Computed values

| formula | space group | functional | result |
|---|---|---|---|
| Ca3(BH4)3(BO3) | Cmc21 | r²SCAN | rms displacement along one axis at 0 K (Ca) 0.055 Å; rms displacement along one axis at 0 K (H) 0.155 Å; rms displacement along one axis at 0 K (B) 0.072 Å; rms displacement along one axis at 0 K (O) 0.060 Å |
| GaNbPt | No. 216 | r²SCAN | rms displacement along one axis at 0 K (Nb) 0.032 Å; rms displacement along one axis at 0 K (Pt) 0.027 Å; rms displacement along one axis at 0 K (Ga) 0.039 Å |
| CmHCl<sub>2</sub> | No. 160 | r²SCAN+rVV10 | rms displacement along one axis at 0 K (Cm) 0.031 Å; rms displacement along one axis at 0 K (H) 0.128 Å; rms displacement along one axis at 0 K (Cl) 0.055 Å |
| potassium hexafluoroiridate(IV) (K<sub>2</sub>IrF<sub>6</sub>) | No. 164 | r²SCAN | rms displacement along one axis at 0 K (K) 0.065 Å; rms displacement along one axis at 0 K (Ir) 0.035 Å; rms displacement along one axis at 0 K (F) 0.072 Å |
| CrIn<sub>2</sub>S<sub>4</sub> | No. 74 | r²SCAN | rms displacement along one axis at 0 K (In) 0.041 Å; rms displacement along one axis at 0 K (Cr) 0.048 Å; rms displacement along one axis at 0 K (S) 0.052 Å |
| beta-zirconium nitride bromide | - | r²SCAN+rVV10 | rms displacement along one axis at 0 K (Zr) 0.033 Å; rms displacement along one axis at 0 K (N) 0.051 Å; rms displacement along one axis at 0 K (Br) 0.042 Å |
| 6H-zinc selenide | - | r²SCAN | rms displacement along one axis at 0 K (Zn) 0.048 Å; rms displacement along one axis at 0 K (Se) 0.042 Å |
| Ba<sub>2</sub>O<sub>8</sub>Sn<sub>3</sub> | No. 12 | r²SCAN | rms displacement along one axis at 0 K (Ba) 0.036 Å; rms displacement along one axis at 0 K (Sn) 0.032 Å; rms displacement along one axis at 0 K (O) 0.057 Å |
| barium zincate (BaZnO<sub>2</sub>) | No. 152 | r²SCAN | rms displacement along one axis at 0 K (Ba) 0.039 Å; rms displacement along one axis at 0 K (Zn) 0.042 Å; rms displacement along one axis at 0 K (O) 0.064 Å |
| 1T-hafnium disulfide | - | r²SCAN+rVV10 | rms displacement along one axis at 0 K (Hf) 0.034 Å; rms displacement along one axis at 0 K (S) 0.048 Å |
| AgCuAl2Te4 | I-4 | r²SCAN+rVV10 | rms displacement along one axis at 0 K (Ag) 0.050 Å; rms displacement along one axis at 0 K (Cu) 0.054 Å; rms displacement along one axis at 0 K (Al) 0.055 Å; rms displacement along one axis at 0 K (Te) 0.040 Å |
| BCuHg<sub>2</sub>Se<sub>4</sub> | No. 82 | r²SCAN | rms displacement along one axis at 0 K (Cu) 0.054 Å; rms displacement along one axis at 0 K (Hg) 0.046 Å; rms displacement along one axis at 0 K (B) 0.061 Å; rms displacement along one axis at 0 K (Se) 0.042 Å |
| Dy<sub>3</sub>O<sub>7</sub>Re | No. 20 | r²SCAN | rms displacement along one axis at 0 K (Dy) 0.030 Å; rms displacement along one axis at 0 K (Re) 0.026 Å; rms displacement along one axis at 0 K (O) 0.056 Å |
| Ga<sub>2</sub>SiTe | No. 122 | r²SCAN+rVV10 | rms displacement along one axis at 0 K (Ga) 0.046 Å; rms displacement along one axis at 0 K (Si) 0.051 Å; rms displacement along one axis at 0 K (Te) 0.038 Å |
| AgCuIn<sub>2</sub>Se<sub>4</sub> | No. 82 | r²SCAN+rVV10 | rms displacement along one axis at 0 K (Ag) 0.055 Å; rms displacement along one axis at 0 K (Cu) 0.056 Å; rms displacement along one axis at 0 K (In) 0.043 Å; rms displacement along one axis at 0 K (Se) 0.045 Å |
| PrHg | Pm-3m | r²SCAN | rms displacement along one axis at 0 K (Pr) 0.042 Å; rms displacement along one axis at 0 K (Hg) 0.043 Å |
| B<sub>4</sub>RhY | No. 55 | r²SCAN | rms displacement along one axis at 0 K (Y) 0.033 Å; rms displacement along one axis at 0 K (Rh) 0.031 Å; rms displacement along one axis at 0 K (B) 0.055 Å |
| hexagonal molybdenum phosphide | - | r²SCAN | rms displacement along one axis at 0 K (Mo) 0.030 Å; rms displacement along one axis at 0 K (P) 0.041 Å |
| BiInMg<sub>2</sub>O<sub>6</sub> | No. 146 | r²SCAN | rms displacement along one axis at 0 K (Bi) 0.026 Å; rms displacement along one axis at 0 K (Mg) 0.049 Å; rms displacement along one axis at 0 K (In) 0.032 Å; rms displacement along one axis at 0 K (O) 0.053 Å |
| YMnF5 | C2/c, No. 15 | r²SCAN+U | rms displacement along one axis at 0 K (Y) 0.037 Å; rms displacement along one axis at 0 K (Mn) 0.044 Å; rms displacement along one axis at 0 K (F) 0.073 Å |
| CuScS2 | Pnma | r²SCAN | rms displacement along one axis at 0 K (Cu) 0.053 Å; rms displacement along one axis at 0 K (Sc) 0.048 Å; rms displacement along one axis at 0 K (S) 0.050 Å |
| ordered Hf<sub>0.75</sub>Zr<sub>0.25</sub>O<sub>2</sub> | No. 1 | r²SCAN | rms displacement along one axis at 0 K (Hf) 0.027 Å; rms displacement along one axis at 0 K (Zr) 0.031 Å; rms displacement along one axis at 0 K (O) 0.052 Å |
| C2H3N | Cmc21 | r²SCAN+rVV10 | rms displacement along one axis at 0 K (C) 0.081 Å; rms displacement along one axis at 0 K (H) 0.158 Å; rms displacement along one axis at 0 K (N) 0.091 Å |
| LiCu2BP2O8(OH)2 | C2/c, No. 15 | r²SCAN | rms displacement along one axis at 0 K (Li) 0.099 Å; rms displacement along one axis at 0 K (Cu) 0.043 Å; rms displacement along one axis at 0 K (H) 0.149 Å; rms displacement along one axis at 0 K (B) 0.053 Å; rms displacement along one axis at 0 K (P) 0.040 Å; rms displacement along one axis at 0 K (O) 0.057 Å |
| AlCu | No. 51 | r²SCAN | rms displacement along one axis at 0 K (Cu) 0.045 Å; rms displacement along one axis at 0 K (Al) 0.051 Å |
| GaAlN2 | I-42d | r²SCAN | rms displacement along one axis at 0 K (Ga) 0.035 Å; rms displacement along one axis at 0 K (Al) 0.041 Å; rms displacement along one axis at 0 K (N) 0.048 Å |
| V4O7 | P-1 | r²SCAN+U | rms displacement along one axis at 0 K (V) 0.037 Å; rms displacement along one axis at 0 K (O) 0.053 Å |
| Ba<sub>2</sub>LiN<sub>4</sub>Re | No. 11 | r²SCAN | rms displacement along one axis at 0 K (Li) 0.082 Å; rms displacement along one axis at 0 K (Ba) 0.038 Å; rms displacement along one axis at 0 K (Re) 0.029 Å; rms displacement along one axis at 0 K (N) 0.062 Å |
| Al<sub>5</sub>CuSe<sub>8</sub> | No. 216 | r²SCAN | rms displacement along one axis at 0 K (Cu) 0.050 Å; rms displacement along one axis at 0 K (Al) 0.054 Å; rms displacement along one axis at 0 K (Se) 0.040 Å |
| Ba<sub>2</sub>O<sub>5</sub>Sc<sub>2</sub> | No. 55 | r²SCAN | rms displacement along one axis at 0 K (Ba) 0.036 Å; rms displacement along one axis at 0 K (Sc) 0.039 Å; rms displacement along one axis at 0 K (O) 0.061 Å |
| Ga<sub>2</sub>GeO<sub>4</sub> | No. 40 | r²SCAN | rms displacement along one axis at 0 K (Ga) 0.040 Å; rms displacement along one axis at 0 K (Ge) 0.042 Å; rms displacement along one axis at 0 K (O) 0.062 Å |
| BiGdO<sub>3</sub> | No. 148 | r²SCAN | rms displacement along one axis at 0 K (Gd) 0.032 Å; rms displacement along one axis at 0 K (Bi) 0.032 Å; rms displacement along one axis at 0 K (O) 0.062 Å |